Q: What does harmonic transition-state theory on optB88-vdW//rev-vdW-DF2 give for Cl transfer from adsorbed Ti(CH₃)Cl₂ to the Si/Ti-terminated C54-TiSi₂(131) surface (unit cell with a < b < c) to give Ti(CH₃)Cl* and Cl* (remark: the same calculation in rev-vdW-DF2 missed its lab check on barriers)?
A: The log10(k_f/s⁻¹) at 200 °C is 3.5, the log10(k_f/s⁻¹) at 300 °C is 5.0, the log10(k_f/s⁻¹) at 400 °C is 6.1 and the log10 of the reverse rate coefficient in s⁻¹ per surface site at 300 °C, for unit coverages of the reacting species is 4.0.

Task: estimate the PBE0-D3(BJ)/SMD//B3LYP-D4 result for Si–N bond cleavage in the silicon oxynitride cluster model Si(OSiH₃)(NH₂)₂-NHSiH₃ by H₃PO₄ together with H₃O⁺ in aqueous solution (1 M pre-complexed etchant, +3 explicit H2O, associative route) (remark: this method missed its lab check).
Answer: Gibbs free energy of the reactant complex relative to the separated reactants at 25 °C -23.2 kJ mol⁻¹, Gibbs free energy of the first transition state (Si-O bond formation) relative to the separated reactants at 25 °C -11.8 kJ mol⁻¹, Gibbs free energy of the first intermediate (adduct) relative to the separated reactants at 25 °C -77.1 kJ mol⁻¹, ΔG(separated reactants → transition state 2) for forming the Si–O bond at 25 °C -38.3 kJ mol⁻¹, G_rel of intermediate 2 (adduct, 25 °C, reference: reactants at infinite separation) -64.1 kJ mol⁻¹ and Gibbs free energy change at 25 °C from the isolated reactants to the third transition state (transfer of hydrogen) -63.2 kJ mol⁻¹

Task: estimate the ωB97M-V/SMD//B3LYP-D4 result for the second transition state in the aqueous cleavage of the Ta-N bond of TaO(OH)2-NHTaO(OH)2 (a cluster model of the oxidised surface of a nitride of Ta) by HF2⁻ (3 further explicit waters, etchant at 1 mol/L, a path on which the metal first binds the new group; at this point: Ta-F forms and H transfer).
Answer: Wiberg bond index (WBI) for the Ta-N bond to the departing group 0.51, IAO partial charge of the central Ta 1.94 e, IAO atomic charge on the departing N atom -0.96 e and Wiberg index of the developing Ta···F bond 0.03

Q: What does one-shot HSE06 on r2SCAN+rVV10 orbitals and geometries give for an unsupported (100) nanosheet comprising 6 cationic layers of antipolar Pbca-Hf₀.₅Zr₀.₅O₂ (indexed with a = 10.0 Å, b = 5.2 Å, c = 5.1 Å, Hf and Zr on alternating planes, each surface with 2 × (2 F in place of one O) per 27 Å²) (remark: not checked against measurements; the bare film is only metastable)?
A: The reaction energy relative to the bare film per O replaced by 2 F, consuming HF and releasing H₂O (negative if favorable) is -2.354 eV and the change in ionization potential relative to the bare film (from the bulk VBM, averaged over both surfaces) is 0.13 eV.

Q: What does rev-vdW-DF2//r2SCAN+rVV10 give for the reaction Y-O-H* + ZnEt2 → Y-O-ZnEt* + C2H6 (next cycle's ligand exchange; following O-H* + YCp3 → O-Y(C5H5)2* + CpH and then O-Y(C5H5)2* + H2O → O-Y(C5H5)(OH)* + CpH and then O-Y(C5H5)(OH)* + H2O → O-Y(OH)2* + CpH; the grafted Y is bonded to three O and one OH of the surface) on α-cristobalite SiO2(101) with 4.9 single silanols per nm² (1.63 nm² cell) (remark: r2SCAN+rVV10 missed its lab check on barriers; a surface group had already gained or lost an atom, unlike in the equation; the reference surface relaxed to a lower form; the starting fragment isn't quite the equation's)?
A: The E_a (from the adsorbed state) is 1.22 eV, the TS energy relative to isolated reactants is 0.41 eV, the reverse barrier from the adsorbed products is 1.73 eV and the largest energy rise from any state to any later state along the reaction coordinate, including product desorption is 1.22 eV.

Q: What does r2SCAN+rVV10 give for the reaction Al* + 3 F* + 2 Ga(NMe2)3(g) → Al vacancy + AlF(NMe2)2(g) + 2 GaF(NMe2)2(g) at a top Al atom (originally bonded to 5 F) on α-AlF₃ (11-20) (1.39 nm^2 surface supercell) (remark: this method missed its lab check on which materials etch)?
A: The energy change of the overall reaction per etched atom is 4.82 eV.

Q: What does RPBE//rev-vdW-DF2 give for the reaction Si2H6* + Cl* → SiH3SiH2* + HCl* on Si-terminated PtSi(011) (axes b < a < c) precovered with 6.3 Cl per nm² (cell cross-section 1.58 nm^2) (remark: not checked against measurements; the layer rearranges into a higher form than its reference, and a lower one may exist)?
A: The ΔE_r (each adsorbed species calculated separately) is 0.47 eV.

Task: estimate the r2SCAN result for an O atom (bonded to 1 Ga and 3 Zn; 2.69 Å from the defect) at interstitial H (charge +1; as a hydroxyl; nearest metals Ga at 2.4 Å, Ga at 2.4 Å, Zn at 2.5 Å, Zn at 2.6 Å and Zn at 2.9 Å) in amorphous Ga-Zn-O with Ga:Zn = 1:1 (remark: not checked against measurements; a learned potential made the glass; without the cell's charged background, about 0.2 eV higher per unit of positive charge; with the core hole its sign may differ).
Answer: O 1s binding energy shift without final-state effects, relative to the O average in the defect-free film 0.19 eV and O 1s BE shift (initial state only, same atom, defective minus pristine) -0.10 eV